Zn2TaTi [No. 123] was studied in r2SCAN, where its calculated band gap Eg equals 0.00 eV.

Within HSE06, NiCo3Ta2 [No. 166] is found to have a calculated band gap Eg of 0.00 eV.

HfAg2 [P4/nmm] (at 5 GPa) was studied in r2SCAN (remark: without LO-TO splitting), where its highest Γ-point phonon frequency equals 177 cm^-1.

PtTi2 [No. 139] was studied in EAM (force field), where its VRH shear modulus G equals 29.05 GPa, its modulus of elasticity (Hill average) equals 81.79 GPa, its c11 equals 154.7 GPa, its c12 equals 139.2 GPa, its c13 equals 149.0 GPa and its c33 equals 158.1 GPa.

Within r2SCAN, Si3GeSn2 [No. 119] ((001) biaxial strain, ε = +3%) is found to have a lattice parameter a of 4.267 Å, a c-axis lattice parameter of 17.18 Å, a density of 4.188 g/cm3, a mean nearest-neighbour distance of 2.552 Å, a shortest Sn–neighbor distance in the first coordination shell of 2.606 Å and a distance from Sn to its farthest first-shell neighbor of 2.607 Å.

Li2Zn2AsP [Cm] (+1.2% uniaxial strain along [100]) was studied in r2SCANh, where its calculated minimum direct band gap equals 1.926 eV.

Within HSE06, Pt4AgTi4Cu [Pmm2] is found to have an atomic volume of 15.2 Å³/atom.

Within r2SCAN+D3(BJ), Al2SeSCl2 [No. 2] is found to have a formation enthalpy of -1.45 eV per atom.